crystal	symmetry	system	functional	electron affinity [eV]
CdSb	Pbca	(001) surface, 8.5 Å film	r2SCAN meta-GGA	3.8
(11-20)-oriented trigonal ordered Sc0.5Al0.5N surface	P3m1, #156	10.0 Å thick layer	DFT (PBE)	2.1